Within HSE06 ΔSCF on r2SCAN+rVV10 geometries, a C atom (in CH3; bonded to 3 H, and to Si of the surface) of reacted CH2 (turned into CH3 (with H from the slab, on Si)) on (100)-oriented Si0.5Ge0.5 in the 2×1 dimer reconstruction with one chemisorbed H at every dimer atom (0.82 nm⁻² coverage) (remark: not checked against measurements; one random arrangement of the alloy; other products may be lower) is found to have a core-level C 1s binding-energy shift (relative to C bonded to 4 H in gaseous CH4) of -2.08 eV.

Within r2SCAN ΔSCF on r2SCAN+rVV10 geometries, a C atom (bonded to 3 H and In; one of 2 alike) of intact adsorbed InMe3 on hydroxylated monoclinic HfO2(-111) surface (2.3 terminal OH/nm², 2.3 bridging OH/nm²) (0.76 nm⁻² coverage) (remark: not checked against measurements) is found to have a core-level C 1s binding-energy shift (relative to C bonded to 3 H and In in gaseous InMe3) of -0.64 eV, an initial-state part of the C 1s shift (relative to C bonded to 3 H and In in gaseous InMe3) of 0.35 eV and a final-state (screening) part of the C 1s shift (relative to C bonded to 3 H and In in gaseous InMe3) of -0.99 eV.

Within RPBE ΔSCF on r2SCAN+rVV10 geometries, a C atom (bonded to H and 2 C, and to Ru of the surface; C-C 1.42 to 1.51 Å, C-surface Ru 2.17 Å) of intact adsorbed thiophene on (2×2)-O/Ru(0001) (0.25 ML, hcp hollow) (0.99 nm⁻² coverage) (remark: not checked against measurements; partly dissociated, with a bond stretched by over 18%; a bond of the surface opens) is found to have a core-level C 1s binding-energy shift (relative to C bonded to H and 2 C in gaseous thiophene, after adding the adsorbate-free surface's work function) of -1.45 eV.

Within r2SCAN ΔSCF on r2SCAN+rVV10 geometries, a C atom (in C6H17N3Si; bonded to 3 H and N; C-N 1.47 Å; one of 4 alike) of reacted SiH(NMe2)3 (split into C6H18N3Si (on W) and H (on W)) on clean W(110) surface (0.88 nm⁻² coverage) (remark: not checked against measurements; other products may be lower) is found to have a core-level C 1s binding-energy shift (relative to C bonded to 3 H and N in gaseous SiH(NMe2)3, after adding the adsorbate-free surface's work function) of -0.57 eV, an initial-state part of the C 1s shift (relative to C bonded to 3 H and N in gaseous SiH(NMe2)3, after adding the adsorbate-free surface's work function) of 1.64 eV and a final-state (screening) part of the C 1s shift (relative to C bonded to 3 H and N in gaseous SiH(NMe2)3, after adding the adsorbate-free surface's work function) of -2.21 eV.

A C atom (bonded to H and 2 C, and to Al of the surface) of intact adsorbed benzene on bare, unpassivated (0001) surface of the α polymorph of Al2O3 (0.73 nm⁻² coverage) was studied in PBEsol ΔSCF on r2SCAN+rVV10 geometries (remark: not checked against measurements), where its core-level C 1s binding-energy shift (relative to C bonded to H and 2 C in gaseous C6H6) equals 0.21 eV.

Within r2SCAN ΔSCF on r2SCAN+rVV10 geometries, a C atom (bonded to O and Co, and to O of the surface) of intact adsorbed CoCp(CO)2 on clean amorphous InGaZnO4 surface (0.86 nm⁻² coverage) (remark: not checked against measurements; one small patch, and a learned potential made the glass; a bond of the surface opens; less sure, as electrons probably drifted into a level that the hole pulls down) is found to have a core-level C 1s binding-energy shift (relative to C bonded to O and Co in gaseous CoCp(CO)2) of 0.44 eV and a final-state (screening) part of the C 1s shift (relative to C bonded to O and Co in gaseous CoCp(CO)2) of -1.47 eV.

Within PBEsol ΔSCF on r2SCAN+rVV10 geometries, a C atom (in C9H24HfN3; bonded to 3 H and C; one of 3 alike) of the adsorbed product of the step N-H* + Hf(NEtMe)4 → N-Hf(NEtMe)3* + HNEtMe on Si(100)(2×1) with 0.5 ML NH2 and 0.5 ML H paired on each dimer, with NH2 confined to one side of the row (0.85 nm⁻² coverage) (remark: not checked against measurements; the product may have lower forms) is found to have a core-level C 1s binding-energy shift (relative to C bonded to 3 H and C in gaseous Hf(NEtMe)4) of -0.97 eV.

Within r2SCAN ΔSCF on r2SCAN+rVV10 geometries, a C atom (bonded to 3 H and Pt, and to 2 Ru of the surface) of intact adsorbed Pt(MeCp)Me3 on clean RuAl(110) (1.00 nm⁻² coverage) (remark: not checked against measurements; partly dissociated, with a bond stretched by over 18%; at best metastable, as a reacted form is lower) is found to have a core-level C 1s binding-energy shift (relative to C bonded to 3 H and Pt in gaseous Pt(MeCp)Me3, after adding the adsorbate-free surface's work function) of -0.31 eV, an initial-state part of the C 1s shift (relative to C bonded to 3 H and Pt in gaseous Pt(MeCp)Me3, after adding the adsorbate-free surface's work function) of 2.32 eV and a final-state (screening) part of the C 1s shift (relative to C bonded to 3 H and Pt in gaseous Pt(MeCp)Me3, after adding the adsorbate-free surface's work function) of -2.63 eV.

Within HSE06 ΔSCF on r2SCAN+rVV10 geometries, a C atom (in a molecule with no bond to the surface; bonded to H and 2 N; C-N 1.32 to 1.36 Å) of intact adsorbed 1,2,4-triazole on a-SiO2 (4.1 Si-CH3/nm²) (0.69 nm⁻² coverage) (remark: not checked against measurements; one small patch, and a learned potential made the glass) is found to have a core-level C 1s binding-energy shift (relative to C bonded to H and 2 N in gaseous triazole, 1.32 and 1.36 Å from its heavy neighbours) of -1.66 eV.

A C atom (bonded to 2 C and 2 Co) of intact adsorbed dicobalt hexacarbonyl tert-butylacetylene on bare Rh(111) (coverage 1.01 per nm²) was studied in PBEsol ΔSCF on r2SCAN+rVV10 geometries (remark: not checked against measurements; at best metastable, as a reacted form is lower), where its core-level C 1s binding-energy shift (relative to C bonded to 2 C and 2 Co in gaseous CCTBA, after adding the adsorbate-free surface's work function) equals -1.34 eV.

A C atom (bonded to H and 2 C, and to 2 Mo of the surface; one of 2 alike) of intact adsorbed (2,4-dimethylpentadienyl)(ethylcyclopentadienyl)ruthenium on clean Mo(110) surface (0.89 nm⁻² coverage) was studied in RPBE ΔSCF on r2SCAN+rVV10 geometries (remark: not checked against measurements; partly dissociated, with a bond stretched by over 18%), where its core-level C 1s binding-energy shift (relative to C bonded to H, 2 C and Ru in gaseous Ru(EtCp)(dmpd), 1.43, 1.43 and 2.19 Å from its heavy neighbours, after adding the adsorbate-free surface's work function) equals -1.07 eV.

A C atom (in C2F3O; bonded to 3 F and C) of reacted CF3COOH (split into OH (on Si) and C2F3O (on Ni and Si)) on clean NiSi(010) surface (indexed in Pnma with b as the shortest axis) (0.89 nm⁻² coverage) was studied in RPBE ΔSCF on r2SCAN+rVV10 geometries (remark: not checked against measurements; the thin slab distorts; the surface is metastable, as it has a lower form; other products may be lower), where its core-level C 1s binding-energy shift (relative to C bonded to 3 F and C in gaseous CF3COOH, after adding the adsorbate-free surface's work function) equals -3.48 eV.

A C atom (bonded to 3 H and C; 2.2 Å above the adsorbate-free surface's top heavy atom) of intact adsorbed iPrOH on hydroxylated anatase TiO2(001), with 4.7 terminal OH per nm² (coverage 0.78 per nm²) was studied in r2SCAN ΔSCF on r2SCAN+rVV10 geometries (remark: not checked against measurements; the real surface's full reconstruction is left out), where its core-level C 1s binding-energy shift (relative to C bonded to 3 H and C in gaseous iPrOH) equals -0.26 eV, its initial-state part of the C 1s shift (relative to C bonded to 3 H and C in gaseous iPrOH) equals 0.85 eV and its final-state (screening) part of the C 1s shift (relative to C bonded to 3 H and C in gaseous iPrOH) equals -1.11 eV.

Within r2SCAN ΔSCF on r2SCAN+rVV10 geometries, a C atom (in C4H10N; bonded to 3 H and C, and to Ti of the surface) of reacted Ta(NtBu)(NEt2)3 (split into C12H29N3Ta (on Si and Ti) and C4H10N (on Si and Ti)) on bare (001) surface of C54-TiSi2 (0.64 nm⁻² coverage) (remark: not checked against measurements; the thin slab distorts; the surface is metastable, as it has a lower form; other products may be lower) is found to have a core-level C 1s binding-energy shift (relative to C bonded to 3 H and C in gaseous Ta(NtBu)(NEt2)3, 1.53 Å from its heavy neighbour, after adding the adsorbate-free surface's work function) of -1.17 eV, an initial-state part of the C 1s shift (relative to C bonded to 3 H and C in gaseous Ta(NtBu)(NEt2)3, 1.53 Å from its heavy neighbour, after adding the adsorbate-free surface's work function) of 1.07 eV and a final-state (screening) part of the C 1s shift (relative to C bonded to 3 H and C in gaseous Ta(NtBu)(NEt2)3, 1.53 Å from its heavy neighbour, after adding the adsorbate-free surface's work function) of -2.24 eV.

Within HSE06 ΔSCF, a C atom (bonded to 3 Si at 1.76 to 1.77 Å; 3.2 Å from the defect's centre; 1.5 Å into the 4H-SiC from the interface at the Si face (0001) of 4H-SiC) at a regular C-C bond with added H (charge -1; 0.5 Å into the 4H-SiC from the interface at the Si face (0001) of 4H-SiC) in a stack of SiO2 on the polar planes of SiC (4H polytype, model 4) (remark: atoms' shifts narrowly missed their lab check; one small model of the interface; the named bond stays whole, and another breaks) is found to have a core-level C 1s binding-energy shift (relative to the same atom without the defect) of -3.17 eV.

A C atom (bonded to 3 H and N; one of 6 alike) of intact adsorbed SiH(NMe2)3 on bare CoSi2(111), ending in a Si-Co-Si trilayer (coverage 0.91 per nm²) was studied in r2SCAN ΔSCF on r2SCAN+rVV10 geometries (remark: not checked against measurements; at best metastable, as a reacted form is lower; the hole is probably overscreened in this small cell), where its core-level C 1s binding-energy shift (relative to C bonded to 3 H and N in gaseous SiH(NMe2)3, after adding the adsorbate-free surface's work function) equals 0.30 eV and its final-state (screening) part of the C 1s shift (relative to C bonded to 3 H and N in gaseous SiH(NMe2)3, after adding the adsorbate-free surface's work function) equals -2.18 eV.

A C atom (bonded to F, and to O and Ir of the surface) of intact adsorbed CF on 0.25 ML O(fcc)/Ir(111)-(2×2) (0.98 nm⁻² coverage) was studied in PBEsol ΔSCF on r2SCAN+rVV10 geometries (remark: not checked against measurements; at best metastable, as a reacted form is lower; a bond of the surface opens), where its core-level C 1s binding-energy shift (relative to C bonded to 4 H in gaseous CH4, after adding the adsorbate-free surface's work function) equals 2.11 eV.

Within PBEsol ΔSCF on r2SCAN+rVV10 geometries, a C atom (bonded to O and 2 C, and to N of the surface) of intact adsorbed hexafluoroacetylacetone (enol) on β-Si3N4(0001) slab terminated by 6.0 NH2 and 6.0 NH per square nanometer of surface (0.67 nm⁻² coverage) (remark: not checked against measurements; at best metastable, as a reacted form is lower) is found to have a core-level C 1s binding-energy shift (relative to C bonded to O and 2 C in gaseous Hhfac, 1.31, 1.36 and 1.52 Å from its heavy neighbours) of -2.33 eV.

A C atom (bonded to O and 2 C) of intact adsorbed acetylacetone (enol) on bare monoclinic ZrO2(-111) (coverage 0.75 per nm²) was studied in HSE06 ΔSCF on r2SCAN+rVV10 geometries (remark: not checked against measurements; at best metastable, as a reacted form is lower), where its core-level C 1s binding-energy shift (relative to C bonded to O and 2 C in gaseous Hacac, 1.25, 1.43 and 1.50 Å from its heavy neighbours) equals -1.88 eV.

A C atom (bonded to 3 H and Al) of intact adsorbed AlMe2Cl on clean TiN(100) (0.86 nm⁻² coverage) was studied in PBEsol ΔSCF on r2SCAN+rVV10 geometries (remark: not checked against measurements), where its core-level C 1s binding-energy shift (relative to C bonded to 3 H and Al in gaseous AlMe2Cl, after adding the adsorbate-free surface's work function) equals -2.71 eV.

Within HSE06 ΔSCF on r2SCAN+rVV10 geometries, a C atom (in C5HF6O2, which has no bond to the surface; bonded to O and 2 C; one of 2 alike) of reacted hexafluoroacetylacetone (enol) (split into C5HF6O2 (with no bond to the surface) and H (on N)) on NH2/NH3-terminated AlN(0001) (3:1, one adsorbate on each top Al atom) (1.00 nm⁻² coverage) (remark: not checked against measurements; the slab has an unscreened polarization field; other products may be lower) is found to have a core-level C 1s binding-energy shift (relative to C bonded to O and 2 C in gaseous Hhfac, 1.23, 1.43 and 1.54 Å from its heavy neighbours) of -3.60 eV.